Computed values

## a-HfO2 with an OH site density of 6.7 sites/nm², reaction O-H* + Hf(OiPr)4 → O-Hf(OiPr)3* + iPrOH (Hf(OiPr)4 = tetraisopropoxohafnium) at a full inhibitor layer of bis(dimethylamino)dimethylsilane (bound by SiMe2(NMe2)2 + H* → SiC4H12N* + C2H7N; 1.7 per nm²), 1.19 nm² supercell
ωB97M-V//r2SCAN+rVV10 results
remark: not checked against measurements; a surface atom is drawn up, over an unknown barrier; one patch of a glass that a learned potential made
reaction energy with the products still adsorbed, referenced to the separated reactants: -0.53 eV
overall reaction energy, separated reactants to separated products: 0.37 eV

## TiN(111) with θ(O) = 1 at the next N sites and θ(H) = 1/3 on top of the O, reaction O-H* + Hf(MeCp)2Me(OMe) → O-Hf(MeCp)2Me* + MeOH (Hf(MeCp)2Me(OMe) = methoxo(methyl)bis(methylcyclopentadienyl)hafnium), 1.62 nm² supercell
rev-vdW-DF2//r2SCAN+rVV10 results
remark: r2SCAN+rVV10 missed its lab check on barriers; the saddle may be that of another motion
activation energy Ea referenced to the adsorbed state: 1.95 eV
saddle-point energy relative to the isolated reactants: 0.83 eV